Simulation summary

| crystal | case | functional | remark | result |
|---|---|---|---|---|
| gaseous CF3SF5 | name: trifluoromethylsulfur pentafluoride | B2GP-PLYP-D3(BJ)//ωB97X-D3(BJ) | not checked against measurements | IP_ad (cation is a complex of weakly interacting fragments) 10.28 eV; vertical detachment energy of the anion 3.86 eV |
| gaseous Fe(CO)3(NH3) | name: amminetricarbonyliron | PBE0-D3(BJ)//ωB97X-D3(BJ) | not checked against measurements; a ground state's spin is unsure | AIE 6.48 eV |
| gaseous GaBr | name: gallium monobromide | PBE0-D3(BJ)//ωB97X-D3(BJ) | not checked against measurements | AIE 9.52 eV; EA (vertical) 0.26 eV; EA (adiabatic) 0.38 eV; vertical detachment energy of the anion 0.49 eV |
| gaseous GaH(NMe2)2 | name: bis(dimethylamido)hydridogallium | r²SCAN-D4//ωB97X-D3(BJ) | not checked against measurements | AIE 7.16 eV |
| gaseous FeO2 | name: iron dioxide | r²SCAN-D4//ωB97X-D3(BJ) | not checked against measurements; a ground state's spin is unsure; lacks the spin-orbit correction | ionization energy (adiabatic, cation rearranged) 10.60 eV |
| gaseous IrO2F | name: fluorodioxoiridium | B2GP-PLYP-D3(BJ)//ωB97X-D3(BJ) | not checked against measurements; spin-contaminated | AIE 11.37 eV |
| gaseous AsH(OtBu) | name: (tert-butoxo)hydridoarsenic | ωB97M-V//ωB97X-D3(BJ) | not checked against measurements | AIE 7.51 eV |
| gaseous WF5(NEtMe) | name: (ethylmethylamido)pentafluorotungsten | PBE0-D3(BJ)//ωB97X-D3(BJ) | not checked against measurements; the ion is at best metastable | AIE 8.95 eV |
| gaseous Co(CO)(NO) | name: carbonyl(nitrosyl)cobalt | ωB97M-V//ωB97X-D3(BJ) | not checked against measurements; spin-contaminated | AIE 7.19 eV; EA (vertical) 0.95 eV; EA (adiabatic) 1.51 eV |
| gaseous P(iPr)Cl2 | name: dichloro(isopropyl)phosphine | PBE0-D3(BJ)//ωB97X-D3(BJ) | not checked against measurements | AIE 8.59 eV; EA (adiabatic) 1.00 eV; vertical detachment energy of the anion 3.11 eV |
| gaseous TaF4(PMe3) | name: tetrafluoro(trimethylphosphine)tantalum | ωB97M-V//ωB97X-D3(BJ) | not checked against measurements | AIE 6.09 eV |
| gaseous GeMe2(NEt2) | name: (diethylamido)dimethylgermanium | ωB97M-V//ωB97X-D3(BJ) | not checked against measurements | AIE 5.57 eV |
| gaseous GaMe2(NC4H8) | name: dimethyl(pyrrolidino)gallium | PBE0-D3(BJ)//ωB97X-D3(BJ) | not checked against measurements | AIE 7.00 eV |
| gaseous ReO3 | name: rhenium trioxide | CCSD(T)//ωB97X-D3(BJ) | not checked against measurements | AIE 10.40 eV; EA (vertical) 3.19 eV; EA (adiabatic) 3.50 eV; vertical detachment energy of the anion 3.58 eV |
| gaseous (CH3)2CHNC(CH3)N | - | ωB97M-V//ωB97X-D3(BJ) | not checked against measurements | ionization energy (adiabatic, cation rearranged) 5.55 eV |
| gaseous Zn(CH2SiMe3)Cl | name: chloro(trimethylsilylmethyl)zinc | r²SCAN-D4//ωB97X-D3(BJ) | not checked against measurements | AIE 8.87 eV; EA (adiabatic) 0.46 eV; vertical detachment energy of the anion 1.52 eV |
| gaseous AlCl2(NEt2) | name: dichloro(diethylamido)aluminium | B2GP-PLYP-D3(BJ)//ωB97X-D3(BJ) | not checked against measurements | AIE 8.12 eV; EA (adiabatic) 0.64 eV; vertical detachment energy of the anion 1.77 eV |
| gaseous V(O)H | name: hydridooxovanadium | B2GP-PLYP-D3(BJ)//ωB97X-D3(BJ) | not checked against measurements | AIE 7.91 eV; EA (vertical) 1.05 eV; EA (adiabatic) 1.15 eV; vertical detachment energy of the anion 1.21 eV |
| gaseous ZrFCl | name: chlorofluorozirconium | B2GP-PLYP-D3(BJ)//ωB97X-D3(BJ) | not checked against measurements | AIE 7.21 eV |
| gaseous C5F12 | name: perfluoropentane | ωB97M-V//ωB97X-D3(BJ) | - | AIE 11.82 eV |
| gaseous Si(NMe2)(NEtMe) | name: (dimethylamido)(ethylmethylamido)silicon | ωB97M-V//ωB97X-D3(BJ) | not checked against measurements | AIE 7.45 eV |
| gaseous CHClBr2 | name: dibromochloromethane | r²SCAN-D4//ωB97X-D3(BJ) | not checked against measurements | ionization energy (adiabatic, cation rearranged) 9.92 eV; EA (adiabatic, anion made up of loosely associated fragments) 1.49 eV; E(neutral) − E(anion) at the optimised anion geometry (weakly bound fragments) 3.47 eV |
| gaseous SiHClBr | name: bromochlorosilyl radical | B2GP-PLYP-D3(BJ)//ωB97X-D3(BJ) | - | AIE 7.67 eV |
| gaseous GaMe2I | name: iododimethylgallium | r²SCAN-D4//ωB97X-D3(BJ) | not checked against measurements | AIE 8.70 eV; EA (adiabatic) 0.74 eV |
| gaseous GaEt2Cl | name: chlorodiethylgallium | B2GP-PLYP-D3(BJ)//ωB97X-D3(BJ) | not checked against measurements | AIE 8.70 eV; EA (adiabatic) 0.45 eV; vertical detachment energy of the anion 1.44 eV |
| gaseous SnCl2(OAc) | name: (acetato)dichlorotin | ωB97M-V//ωB97X-D3(BJ) | not checked against measurements | AIE 7.60 eV |
| gaseous CrBr4 | name: chromium tetrabromide | ωB97M-V//ωB97X-D3(BJ) | not checked against measurements; unsure, as CCSD(T) disagrees; a ground state's spin is unsure | AIE 10.07 eV |
| gaseous CoI2 | name: cobalt diiodide | PBE0-D3(BJ)//ωB97X-D3(BJ) | not checked against measurements; a ground state's spin is unsure | AIE 9.25 eV |
| gaseous BMe2F | name: fluorodimethylborane | r²SCAN-D4//ωB97X-D3(BJ) | - | AIE 10.04 eV |
| gaseous NiF3 | name: nickel trifluoride | PBE0-D3(BJ)//ωB97X-D3(BJ) | not checked against measurements; a ground state's spin is unsure | AIE 13.45 eV |
| gaseous BF3 | name: boron trifluoride | r²SCAN-D4//ωB97X-D3(BJ) | - | AIE 14.80 eV |
| gaseous BH(tBu) | name: (tert-butyl)hydridoboron | ωB97M-V//ωB97X-D3(BJ) | not checked against measurements | ionization energy (adiabatic, cation rearranged) 5.67 eV |